First-principles data

r2SCAN meta-GGA run on SnCaLi2O4 (space group I-42m), (001) surface plane finished: surface energy σ = 0.8 J/m²